{"formula": "monoclinic ZrO2 (P21/c) with uncompensated O vacancies on 1.56% of O sites", "case": "fully relaxed Zr32O63 supercell", "xc": "r²SCAN", "remark": "not checked against measurements", "mean static dielectric constant at fixed strain": 20.1, "ε_∞ (mean)": 5.04, "lowest eigenvalue of the clamped static dielectric tensor": 16.4, "median principal value of the static relative permittivity tensor, constant strain": 21.0, "largest principal static relative permittivity ε^S": 22.8}
{"formula": "tetragonal (P42/nmc) Hf0.5Zr0.5O2 with Mg on 3.12% of the cation sites and compensating vacancies on 1.56% of the O sites", "case": "clamped to the polar phase's (111) plane at -3% biaxial strain, in its own lowest orientation, one quasi-random Zr16Hf15MgO63 cell", "xc": "DFT-LDA", "remark": "the same calculation in r2SCAN+rVV10 missed its lab check; the tetragonal cell is distorted, and is tetragonal only on average", "mean static dielectric constant at fixed strain": 27.4, "static relative permittivity perpendicular to the film plane, strain held fixed, 4-fold axis inclined about 55° to the normal": 30.1, "lowest eigenvalue of the clamped static dielectric tensor": 18.7, "median principal value of the static relative permittivity tensor, constant strain": 29.6, "largest principal static relative permittivity ε^S": 34.0}
{"formula": "t-phase HfO2 (P42/nmc) with 3.12% Ca (cation-site basis) and 1.56% compensating O vacancies (O-site basis)", "case": "-2% biaxial strain relative to the polar phase's (001) plane, lowest-energy orientation for this phase, one Hf31CaO63 SQS cell", "xc": "GGA-PBEsol", "remark": "the same calculation in r2SCAN+rVV10 missed its lab check", "mean static dielectric constant at fixed strain": 50.9, "static permittivity normal to the film at fixed strain, with its fourfold axis in the film's plane": 74.7, "lowest eigenvalue of the clamped static dielectric tensor": 19.6, "median principal value of the static relative permittivity tensor, constant strain": 57.5, "largest principal static relative permittivity ε^S": 75.7}
{"formula": "O-deficient, Gd-doped monoclinic HfO2 (P21/c), 12.5% of cation sites holding Gd and 3.12% of O sites empty for charge neutrality", "case": "0% biaxial strain relative to the polar phase's (001) plane, lowest-energy orientation for this phase, one Hf28Gd4O62 SQS cell", "xc": "GGA-PBEsol", "remark": "not checked against measurements", "mean static dielectric constant at fixed strain": 18.2, "clamped out-of-plane static dielectric constant with the long axis normal to the film and the 2-fold axis in-plane": 15.8, "ε_∞ (mean)": 4.86, "lowest eigenvalue of the clamped static dielectric tensor": 15.6, "median principal value of the static relative permittivity tensor, constant strain": 19.1, "largest principal static relative permittivity ε^S": 19.8}